crystal, system, method, remark, molecular adsorption energy (negative if bound) [eV]
"hydroxylated (-111) surface of monoclinic HfO2 with terminal and bridging OH coverages of 2.3 and 2.3 nm⁻², respectively", "MoO2Cl2 adsorbed, 1.31 nm² supercell", r²SCAN+rVV10, not checked against measurements, -2.40
bare (111) face of copper, "phenol adsorbed, 0.88 nm² supercell", RPBE//r²SCAN+rVV10, not checked against measurements, 0.65
"Si(100)-2×1:Cl, with a single Cl on every dimer atom", "AsH3 adsorbed, 1.18 nm² supercell", HSE06-D3(BJ)//r²SCAN+rVV10, not checked against measurements, -0.20
β-Si3N4(0001) with 6.0 Si-H and 6.0 NH per nm², "RuO4 adsorbed, 1.50 nm² cell", r²SCAN+rVV10, not checked against measurements; an electron probably moves on adsorption, -0.55
bare (110) face of molybdenum, "MoCl5 adsorbed on a full inhibitor layer of 1-octanethiol (bound by OctSH → C8H17S* + ½ H2; 5.9 per nm²), 1.54 nm² supercell", rev-vdW-DF2//r²SCAN+rVV10, "not checked against measurements; the adsorbed precursor is ionized, so this holds only at about one per cell", -1.01
bare (110) face of tungsten, "Mo(CO)6 adsorbed on a full inhibitor layer of bis(dimethylamino)dimethylsilane (bound by SiMe2(NMe2)2 → SiC4H12N* + C2H6N*; 1.3 per nm²), less one molecule per cell,, 1.48 nm² supercell", r²SCAN+rVV10, not checked against measurements; the adsorbed molecule has taken so much charge that it has all but reacted, -5.24
clean TiN(100), "H2 adsorbed on a full inhibitor layer of 3-hexyne (bound by hexyne → C6H9* + ½ H2; 2.8 per nm²), 1.78 nm² supercell", optB88-vdW//r²SCAN+rVV10, r2SCAN+rVV10 missed its lab check on layers' densities and losses, -0.16
Si-CH3-terminated amorphous SiO2 (4.1 groups per nm²), "aniline adsorbed, 1.45 nm² supercell", rev-vdW-DF2//r²SCAN+rVV10, not checked against measurements; one patch of a glass that a learned potential made; the slab may have a lower form, -0.76
bare (0001) face of ruthenium, "tricarbonyl(trimethylenemethane)ruthenium adsorbed on a full inhibitor layer of trimethylamine (bound by NMe3 → C3H8N* + ½ H2; 3.2 per nm²), 1.57 nm² supercell", optB88-vdW//r²SCAN+rVV10, not checked against measurements; it binds more strongly between the inhibitors, -0.79
clean (001) surface of C54-type TiSi2, "tricarbonyl(trimethylenemethane)ruthenium adsorbed on a full inhibitor layer of butylphosphonic acid (bound by BuPO3H2 → PC4H10O3* + H*; 3.8 per nm²), less one molecule per cell,, 1.57 nm² supercell", r²SCAN+rVV10, not checked against measurements; the slab has a lower form, -0.80
Cu2O(100) with 5.6 bridging OH per nm² (a model of copper's native oxide), "tricarbonyl(trimethylenemethane)ruthenium adsorbed on a full inhibitor layer of acetylacetone (enol) (bound by Hacac + OH* → C5H7O2* + H2O; 2.8 per nm²), 1.43 nm² cell", HSE06-D3(BJ)//r²SCAN+rVV10, not checked against measurements, -0.44
amorphous Al2O3 with 7.2 OH/nm², "(benzene)(1,3-cyclohexadiene)ruthenium adsorbed, 1.11 nm² supercell", optB88-vdW//r²SCAN+rVV10, not checked against measurements; includes a surface proton's move; one patch of a glass that a learned potential made; the slab has a lower form, -1.11